calcium palladium zinc germanide (Ca2Pd4ZnGe3) [P-4m2, No. 115] by r2SCAN -> electrons per atom (filled shells, Ge 4p) 3.2, band centre from the Fermi level (filled shells, Ge 4p) -3.15 eV
MnRaPoO6 [P312, No. 149] by r2SCAN -> net magnetic moment 0.00 μB/atom
Ag7Sb9O25 [R3m, No. 160] by r2SCAN -> mean Bader basin volume (Ag) 20.4 Å³, mean Bader basin volume (Sb) 9.5 Å³, mean Bader basin volume (O) 12.5 Å³
manganese iridium telluride (Mn2IrTe6) [P-31m, No. 162] by r2SCAN+rVV10 -> log moment slope with log volume 0.63, hydrostatic bulk modulus 38.6 GPa
Fe3C [P6322] by r2SCAN -> net magnetic moment 1.75 μB/atom; vs lab value: Fe3C (cementite, Pnma): saturation moment per atom 1.2 μB (291 K, average per Fe atom at 18 C)
UO2(SeO3) [P21/m] by r2SCAN -> r2SCAN gap without the coupling 2.40 eV
magnesium bromide (MgBr2) [R-3m, No. 166] by r2SCAN+rVV10 -> electron mass (in the ab plane) 0.28 m_e, electron mass (along c) 0.34 m_e
cesium sodium cerium fluoride (Cs2NaCeF6) [Fm-3m, No. 225] by r2SCAN+U -> calculated band gap 2.38 eV
Ga2Sn intermetallic [I4/mmm, No. 139] by r2SCAN -> nearest neighbours (Ga–Ga) 2.85 Å, nearest neighbours (Ga–Sn) 3.15 Å
Pd8As2Te [C2/m, No. 12] by HSE06 -> calculated band gap 0.00 eV
Sc2Co5Zn5 [Pmmm] by r2SCAN -> mean Bader charge (Sc) 1.60 e, mean Bader charge (Co) -0.37 e, mean Bader charge (Zn) -0.27 e
yttrium iron selenide (Y3FeSe) [P21/m, No. 11] by r2SCAN -> elastic constant (C11) 79.3 GPa, elastic constant (C12) 46.5 GPa, elastic constant (C13) 32.1 GPa, elastic constant (C22) 117 GPa, elastic constant (C23) 28.7 GPa, elastic constant (C33) 101 GPa
lanthanum nickel palladium antimonide (La2NiPd4Sb3) [P-4m2, No. 115] by r2SCAN -> mean Bader basin volume (La) 22.9 Å³, mean Bader basin volume (Ni) 15.7 Å³, mean Bader basin volume (Pd) 20.9 Å³, mean Bader basin volume (Sb) 23.7 Å³
C12H20ClN5 [P-1, No. 2] by r2SCAN+rVV10 -> electron mass (at 18° from b) 16 m_e, electron mass (at 13° from c) 25 m_e
Cs2SiH5F [I4mm, No. 107] by r2SCAN -> field gradient Vzz (Cs) -5.11 ×10²¹ V/m², field gradient's asymmetry (Cs) 0.47, quadrupole coupling size (Cs) 0.424 MHz, highest NQR line (Cs) 0.089 MHz, field gradient Vzz (Si) 3.27 ×10²¹ V/m², field gradient's asymmetry (Si) 0.00
MgPtAuZn [I-4m2] by r2SCAN -> bulk modulus 135 GPa
Sr12Au5In [Immm] by r2SCAN -> formation energy -0.53 eV/atom
bismuth platinum chromium oxide (BiPtCr2O8) [Cmmm, No. 65] by r2SCAN+U -> nearest neighbours (Cr–O) 1.96 Å, nearest neighbours (Pt–O) 1.97 Å, nearest neighbours (Bi–O) 2.06 Å
MnB2O4 [C2/c, No. 15] by r2SCAN+U -> volume 8.4 Å³/atom
magnesium nickel aluminum germanide (Mg3NiAl3Ge2) [P-62m, No. 189] by r2SCAN -> colour CIELAB (L*) 83, colour CIELAB (a*) 3, colour CIELAB (b*) 4, colour CIELAB (C*) 5
potassium uranium nitride (K2U3N6) [C2/m, No. 12] by r2SCAN -> electrons per atom (filled shells, K 3p) 6.0, band centre from the valence band top (filled shells, K 3p) -14.92 eV, electrons per atom (filled shells, U 6d) 1.8, band centre from the valence band top (filled shells, U 6d) -3.58 eV, electrons per atom (filled shells, U 5f) 2.6, band centre from the valence band top (filled shells, U 5f) -1.81 eV
BaMgAu2Al2 intermetallic [P-3m1, No. 164] by r2SCAN -> interband ε2 (0.5 eV) 15, interband ε2 (0.75 eV) 26, interband ε2 (1 eV) 25, interband ε2 (1.25 eV) 14, interband ε2 (1.5 eV) 18, interband ε2 (2 eV) 14
CuGe2Se4 [P-42m, No. 111] by r2SCAN+rVV10 -> resistivity times mean free path along worst axis 35.7 ×10⁻¹⁶ Ω m²
V2O2F3 [Cc, No. 9] by r2SCAN+U -> electron mass (along c) 3.7 m_e, electron mass (along b) 9.5 m_e
BaSrGe2 [Pmc21] by r2SCAN -> plasma frequency 1.84 eV, rms Fermi velocity 4.14 ×10⁵ m/s, resistivity times mean free path 62.9 ×10⁻¹⁶ Ω m², lowest plasma frequency 1.35 eV, highest plasma frequency 2.32 eV, resistivity times mean free path along best axis 43.0 ×10⁻¹⁶ Ω m²
praseodymium rhodium germanide (PrRh6Ge4) [P-6m2, No. 187] by r2SCAN -> absorption of a small sphere in water (400 to 700 nm) 14 μm²/μm³, absorption of a small sphere in water (700 to 1350 nm) 4.3 μm²/μm³
manganese fluoride (Mn3F10) [P-1, No. 2] by HSE06 -> calculated band gap 1.68 eV
PaSe2O6F [C2/c, No. 15] by r2SCAN -> energy above hull 0.0 meV/atom, cohesive energy 4.96 eV/atom, density 5.11 g/cm³, formation energy with spin-orbit coupling -2.031 eV/atom
MgPd4Pt4 intermetallic [I4/mmm, No. 139] by r2SCAN -> states at the Fermi level 1.06 per eV per atom
Ga4CO4 [Cmc21] by r2SCAN -> hole mass (along b) 5.3 m_e, hole mass (along c) 5.6 m_e, hole mass (along a) 5.7 m_e
palladium telluride (PdTe) [R-3m, No. 166] by r2SCAN+rVV10 -> field gradient Vzz (Pd) 0.54 ×10²¹ V/m², field gradient's asymmetry (Pd) 0.00, quadrupole coupling size (Pd) 8.65 MHz, highest NQR line (Pd) 2.59 MHz, field gradient Vzz (Te) -3.78 ×10²¹ V/m², field gradient's asymmetry (Te) 0.00
barium copper phosphide (Ba2Cu3P4) [Ibam, No. 72] by r2SCAN -> states at the Fermi level 0.28 per eV per atom